At the LC-ωPBE-D3(BJ)/SMD//B3LYP-D4 level, B-O bond cleavage in B(OH)<sub>2</sub>-OSi(OH)<sub>3</sub> (a borosilicate glass cluster model) by F⁻ in aqueous solution (extra explicit waters: 3, etchant: 1 M, mechanism: associative) (remark: this method missed its lab check; the change with temperature is unreliable) shows a log10 of the Eyring rate constant per bond (s⁻¹) at 80 °C and 1 M etchant of 0.1.
According to LC-ωPBE-D3(BJ)/SMD//B3LYP-D4, the aqueous cleavage of the Si-O bond of Si(CH=CH2)(OH)2-OSiH3 (a cluster model of a low-k film or a silane's monolayer) by HF with H3O⁺ (explicit solvation by 3 extra waters, 1 molar etchant in preassociated form, associative channel) (remark: this method missed its lab check; the change with temperature is unreliable) has a log10 of the per-bond transition state theory rate in s⁻¹ at 80 °C with 1 M preformed etchant complex of 1.0.
At the r2SCAN-D4/SMD//B3LYP-D4 level, the aqueous cleavage of the Ge-N bond of Ge(OH)3-NHGeH3 (a cluster model of germanium oxynitride) by HCl (explicit solvation by 3 extra waters, 1 molar etchant in preassociated form, associative channel) (remark: this method missed its lab check; the change with temperature is unreliable) shows a log10 of the per-bond transition state theory rate in s⁻¹ at 80 °C with 1 M preformed etchant complex of 7.1.
According to DLPNO-CCSD(T)/CBS//B3LYP-D4 plus ωB97M-V/SMD solvation, Si-N bond scission by aqueous H<sub>3</sub>PO<sub>4</sub> in Si(NH<sub>2</sub>)<sub>3</sub>-NHSiH<sub>3</sub> (a model cluster for Si3N4) (extra explicit waters: 3, etchant: 1 M, mechanism: associative) (remark: this method missed its lab check; the change with temperature is unreliable; probably overstates the barrier, as another protonated group would leave first; ωB97M-V's Si-N barriers are far below those from measured etch rates) has a log10 of the Eyring rate constant per bond (s⁻¹) at 80 °C and 1 M etchant of 3.4 and a log10 of the Eyring rate constant per bond (s⁻¹) at 160 °C and 1 M etchant of 5.0.
At the PBE0-D3(BJ)/SMD//B3LYP-D4 level, Si–N bond cleavage by aqueous NH<sub>2</sub>O⁻ in the silicon nitride cluster model SiF<sub>3</sub>-NHSiH<sub>3</sub> (extra explicit waters: 3, etchant: 1 M, mechanism: associative) (remark: this method missed its lab check; the change with temperature is unreliable; ωB97M-V's Si-N barriers are far below those from measured etch rates) shows a log10 of the Eyring rate constant per bond (s⁻¹) at 80 °C and 1 M etchant of 6.4.
At the LC-ωPBE-D3(BJ)/SMD//B3LYP-D4 level, the aqueous cleavage of the Ge-Ge bond of Ge(GeH3)(OH)2-GeH3 (a cluster model of germanium) by acid hydrolysis with H3O⁺ (direct mechanism with no adduct intermediate, 3 additional explicit waters, etchant concentration 1 mol/L) (remark: this method missed its lab check; the change with temperature is unreliable; probably too high, as the hydronium must stay beside the bond; ωB97M-V's barriers for Ge and SiGe are far above those from measured etch rates) shows a log10 of the Eyring rate constant per bond (s⁻¹) at 80 °C and 1 M etchant of -17.5 and a log10 of the Eyring rate constant per bond (s⁻¹) at 160 °C and 1 M etchant of -13.9.
At the ωB97M-V/C-PCM//B3LYP-D4 level, the aqueous cleavage of the Si-N bond of Si(NH2)3-N(CH3)SiH3 (a cluster model of SiCN) by HF2⁻ (3 further explicit waters, etchant at 1 mol/L, associative path) (remark: this method missed its lab check; the change with temperature is unreliable; probably overstates the barrier, as another protonated group would leave first; ωB97M-V's Si-N barriers are far below those from measured etch rates) shows a log10 of the Eyring rate constant per bond (s⁻¹) at 80 °C and 1 M etchant of 1.7.
At the PBE0-D3(BJ)/SMD//B3LYP-D4 level, the aqueous oxidation of the Si-Si bond of SiH3-SiH3 (a cluster model of silicon) by H2O2 (3 further explicit waters, etchant at 1 mol/L, multistep oxidation) (remark: this method missed its lab check; the change with temperature is unreliable) shows a log10 of the Eyring rate constant per bond (s⁻¹) at 80 °C and 1 M etchant of -6.7.